DFT results

At the r2SCAN+rVV10 level, the removal of one surface atom as ZrF4(g) on initially clean (100) surface of ZrN after 7.2 N per nm² have each been replaced by 3 F (0.84 nm² cell) (remark: not checked against measurements; a rebuilt layer, which a real surface needn't reach; an upper bound; its electronic state is in doubt) shows a removal energy at the easiest site found, with any ligands taken from the surface of 3.07 eV.

According to RPBE//r2SCAN+rVV10, the removal of one surface atom as TiF4(g) on fluorinated TiO2(anatase)(001), 4.7 nm⁻² terminal F, loaded with 3.1 nm⁻² HF (1.28 nm² cell) (remark: not checked against measurements; a rebuilt layer, which a real surface needn't reach; an upper bound) has a removal energy at the easiest site found, with any ligands taken from the surface of 1.00 eV.

According to rev-vdW-DF2//r2SCAN+rVV10, the removal of one surface atom as CBr4(g) on Br-substituted H/4H-SiC(000-1) (one H atop each outermost C, 9.2 H per nm² replaced) (0.98 nm² cell) (remark: not checked against measurements; a rebuilt layer, which a real surface needn't reach; an upper bound; on the hexagonally stacked one of this polytype's two terraces) has a removal energy at the easiest site found, with any ligands taken from the surface of 7.82 eV.

According to r2SCAN+rVV10, the removal of one surface atom as H2O(g) on clean (110) surface of rutile-phase SnO2 following HF adsorption to a coverage of 3.1 molecules/nm² (1.29 nm² cell) (remark: not checked against measurements; an upper bound; sensitive to the slab's thickness) has a removal energy at the easiest site found, with any ligands taken from the surface of 3.74 eV.

At the r2SCAN+rVV10 level, the removal of one surface atom as W(g) on bare W(100) (0.80 nm² cell) (remark: not checked against measurements; an upper bound; r2SCAN+rVV10's magnetism here may be an artefact) shows a removal energy at the easiest site found, with any ligands taken from the surface of 8.80 eV.

At the HSE06//r2SCAN+rVV10 level, the removal of one surface atom as CH2(g) on diamond(111), with one H on each top C atom, after adsorbing 4.6 H per nm² (0.88 nm² cell) (remark: not checked against measurements; a rebuilt layer, which a real surface needn't reach; an upper bound) shows a removal energy at the easiest site found, with any ligands taken from the surface of 5.95 eV.

At the r2SCAN+rVV10 level, the removal of one surface atom as InBr(g) on Br-covered InP(110) at a coverage of 8.2 Br atoms/nm², starting from the clean surface (1.47 nm² cell) (remark: not checked against measurements; a rebuilt layer, which a real surface needn't reach; an upper bound) shows a removal energy at the easiest site found, with any ligands taken from the surface of 3.03 eV.

At the RPBE//r2SCAN+rVV10 level, the removal of one surface atom as Pd(g) on initially bare Pd(111), after adsorbing 1.3 Cl per nm² (0.79 nm² cell) (remark: not checked against measurements; an upper bound; its electronic state is in doubt; r2SCAN+rVV10's magnetism here may be an artefact) shows a removal energy at the easiest site found, with any ligands taken from the surface of 3.69 eV.

According to rev-vdW-DF2//r2SCAN+rVV10, the removal of one surface atom as SiBr4(g) on adatom–rest-atom Si(111)(2×2) dosed from the pristine state to 7.8 adsorbed HBr per nm² (1.53 nm² cell) (remark: not checked against measurements; a rebuilt layer, which a real surface needn't reach; an upper bound) has a removal energy at the easiest site found, with any ligands taken from the surface of 1.39 eV.

At the RPBE//r2SCAN+rVV10 level, the removal of one surface atom as H2O(g) on amorphous Si2N2O with 1.7 NH2/nm², 3.4 OH/nm² and 3.4 NH/nm², after uptake of 3.4 HF/nm² (1.18 nm² cell) (remark: not checked against measurements; a rebuilt layer, which a real surface needn't reach; an upper bound; one patch of a glass that a learned potential made; the starting surface has a lower form) shows a removal energy at the easiest site found, with any ligands taken from the surface of 0.93 eV.